At the HSE06 (partly with r2SCAN force constants) + T-matrix and Boltzmann transport level, B on In's site in ZnInGaO4 (space group R3m) (ordered model, charge +3, 1 unpaired electron, B relaxed off the site, no free-carrier scattering, 1e20 defects/cm³) (remark: the same calculation in r2SCAN missed its lab check on dopants that give free carriers; the defect's scattering is probably a little low; leaves out scattering by the defect's spin or reorientation; the real, disordered material conducts heat much less well) shows an average defect scattering rate of 0.5 THz phonons from the force-constant difference alone of 0.19 ns⁻¹, an average defect scattering rate of 1 THz phonons from the force-constant difference alone of 3.2 ns⁻¹, an average defect scattering rate of 1.5 THz phonons from the force-constant difference alone of 16 ns⁻¹, an average defect scattering rate of 2 THz phonons from the force-constant difference alone of 59 ns⁻¹, an average defect scattering rate of 3 THz phonons from the force-constant difference alone of 120 ns⁻¹ and an average defect scattering rate of 4 THz phonons from the force-constant difference alone of 150 ns⁻¹.
At the DFT-PBEsol level, the band of the Si-O stretch of OH bonded to Si (mixed with the motion of the slab's own bonds; one mode per cell) at the reacting site before the step O-HfCl3* + H2Se → O-HfCl2(SeH)* + HCl (earlier: HfCl4 binds at O-H and loses Cl as HCl) on SiO2(101) (α-cristobalite, 4.9 single silanols/nm²) (1.6 nm² cell) shows a ⟨d⟩ of the stretching bonds of 1.628 Å.
At the harmonic transition-state theory on optB88-vdW//rev-vdW-DF2 level, the reaction Ru(Me-amd)2(CO)2* + H* → Ru(Me-amd)(CO)2* + HMe-amd* on Ru(10-15) precovered with 11.8 H per nm² (1.69 nm² cell, HMe-amd: N,N'-dimethylacetamidine, Me-amd: N,N'-dimethylacetamidinate) (remark: the same calculation in rev-vdW-DF2 missed its lab check on clean surfaces' barriers; an adsorbed state may be short-lived; the barrier may be far too high, as the path may not begin at the reactant's lowest pose; the barrier may be too low, as DFT didn't follow the whole path; DFT didn't follow the whole path; may be too fast, as any rise to the separated fragments isn't counted) shows a log10 k_fwd (s⁻¹ per site, unit coverages) at 200 °C of -7.8, a log10 k_fwd (s⁻¹ per site, unit coverages) at 300 °C of -4.2 and a log10 k_fwd (s⁻¹ per site, unit coverages) at 400 °C of -1.6.
According to r2SCAN ΔSCF on r2SCAN+rVV10 geometries, a surface Pt atom (bonded to 9 Pt, and to W of the adsorbate; 0.1 Å above the adsorbate-free surface's top heavy atom; one of 3 alike) beside the adsorbed product of the step WCl5 → WCl4* + Cl* on bare Pt(111) surface (coverage 0.94 per nm²) (remark: its lab check passed, but had no case like this; the program warned about the relaxation's electronic state; the product may have lower forms) has an EB(Pt 4f7/2) (EF = 0, calibrated to one experimental line) of 71.33 eV, a Pt 4f7/2 BE shift from the substrate signal of 0.27 eV, a Pt 4f7/2 BE shift from the substrate line (initial-state part only) of -0.02 eV and a ΔBE_final(Pt 4f7/2) vs. substrate peak of 0.29 eV.
According to PBE0-D3(BJ)/SMD//B3LYP-D4, NH2O⁻-induced rupture of the Si–H bond of Si(OH)3-H in aqueous media (3 further explicit waters, etchant at 1 mol/L, associative path) (remark: this method missed its lab check) has a Δ‡G at 25 °C (greatest increase from the reactants or any preceding local minimum) of 69.9 kJ mol⁻¹ and a base-10 logarithm of the per-bond Eyring rate in s⁻¹ at 25 °C and an etchant concentration of 1 mol L⁻¹ of 0.6.
At the B3LYP-D4/C-PCM level, the second transition state in the aqueous cleavage of the Sn-O bond of Sn(OH)3-OGa(OH)2(H2O) (a cluster model of an oxide of In, Ga, Zn or Sn, such as IGZO or ITO) by oxalic acid (3 further explicit waters, etchant at 1 mol/L, a path on which the metal first binds the new group; at this point: Sn-O forms) shows a tin–oxygen separation along the forming bond of 2.744 Å and a ∠(forming bond, bond to LG) of 72 °.
According to rev-vdW-DF2, the band of the symmetric Si-C stretch of CH3 bonded to Si (one mode per cell) at the reacting site after the step O-H* + SiMe3Cl → O-SiMe3* + HCl on hydroxylated alpha-Al2O3 (0001) carrying 15.3 × 10¹⁴ bridging OH/cm² (1.4 nm² cell) (remark: not checked against measurements; the product may have lower forms; less sure, as it couples to atoms that were held) has an IR intensity per cell from the dynamic dipole normal to the surface of 39 km/mol.
At the HSE06+D3(BJ)//r2SCAN+rVV10 level, Mg_2 cluster on β-Si3N4(10-10) with 4.5 NH2 and 4.5 NH groups per nm² (lowest form found, unreacted with the surface) (remark: the same calculation in r2SCAN+rVV10 missed its lab check) shows a binding energy per atom relative to isolated adatoms (positive = bound) of 0.10 eV, a ΔE for detaching one adatom to infinite separation on the surface of 0.20 eV and an average binding energy per atom of the supported cluster, free-atom reference (positive = bound) of 0.61 eV.